With DFT-LDA, we obtain for tetragonal CaS2Sn [P4/mmm] (-1.5% (001) biaxial strain) an elastic strain energy of 5.726 meV/atom and a mean in-plane stress (negative in compression) of -2.820 GPa.
With r2SCAN meta-GGA, we obtain for KCaBr3 [Cmcm] (-2.25% biaxial strain in the (001) plane, other dimensions held) an elastic strain energy of 5.184 meV/atom and a mean in-plane stress (negative in compression) of -1.210 GPa.
With r2SCAN meta-GGA, we obtain for half-Heusler IrSbTi (uniaxially strained by +2.4% along [110], zero transverse strain) an elastic strain energy of 8.674 meV/atom and a σ_uniaxial (tensile > 0) of 6.136 GPa.
With r2SCAN meta-GGA, we obtain for beta′-MoO3 [P21/c] (+2% biaxial strain in the (001) plane) an elastic strain energy of 3.936 meV/atom and a mean in-plane stress (negative in compression) of 1.750 GPa.
Calculations on LuIr [P63/mmc] (-2.4% uniaxial strain along [0001]) with AM05 (remark: doubtful) yield an elastic strain energy of 4.517 meV/atom.
With PET-OMat-S (machine-learned potential), we obtain for zinc-blende BeSe [F-43m] (-1.5% (001) biaxial strain) an elastic strain energy of 3.587 meV/atom and a mean in-plane stress (negative in compression) of -2.216 GPa.
With r2SCAN+D3(BJ), we obtain for trigonal PtSSe3Zr [P3m1] (+2.25% (0001) biaxial strain) an elastic strain energy of 11.75 meV/atom and a mean in-plane stress (negative in compression) of 3.569 GPa.
Calculations on MgFeNi2C [P4/mmm] (-1.5% uniaxial strain along [100]) with MACE-MPA-0 (machine-learned potential) yield an elastic strain energy of 1.974 meV/atom and a σ_uniaxial (tensile > 0) of -3.852 GPa.
Calculations on monoclinic AlGa2InSe3Te [Cm] (-0.8% (100) biaxial strain) with PET-MAD-S 1.6+D3(BJ) (machine-learned potential) yield an elastic strain energy of 1.113 meV/atom and a mean in-plane stress (negative in compression) of -0.803 GPa.
Calculations on orthorhombic AlAs4Ga2In [Amm2] (ε_[100] = -2%, uniaxial) with DFT (PBEsol) yield an elastic strain energy of 3.035 meV/atom and a σ_uniaxial (tensile > 0) of -2.045 GPa.
Calculations on Al2AsSb [P-4m2] (-0.5% uniaxial strain along [110]) with GAM yield an elastic strain energy of 0.153 meV/atom and a σ_uniaxial (tensile > 0) of -0.325 GPa.
Calculations on B8 MgTe (+0.5% (0001) biaxial strain) with r2SCAN meta-GGA yield an elastic strain energy of 0.447 meV/atom and a mean in-plane stress (negative in compression) of 0.539 GPa.